compound; system; theory; remark; result
clean Ru(0001); band of the symmetric C-H stretch of CH3 bonded to Pt (3 modes per cell) at the reacting site after the step Pt(MeCp)Me3 → C9H15Pt* + H* (Pt(MeCp)Me3 dissociates at a C-H bond of the ring's methyl), in-plane cell area of 1.0 nm²; rev-vdW-DF2; the product may have lower forms; ⟨d⟩ of the stretching bonds 1.101 angstrom
amorphous mixed oxide of indium, gallium and zinc in the atomic proportions 1:4:1; "Ga atom (bonded to 4 O; 3.82 Å from the defect) at interstitial H (charge -1; as a hydroxyl; nearest metals Ga at 2.3 Å, Zn at 2.6 Å, Ga at 2.6 Å, In at 2.8 Å and Zn at 2.9 Å)"; r²SCAN; "such values missed their lab check; a learned potential made the glass; metals trap two of the electrons, and in HSE06 such forms are almost never as stable as charge +1; includes a lasting rearrangement of the glass"; "⁷¹Ga QCC (C_Q) -17.2 MHz; η (EFG) 0.52"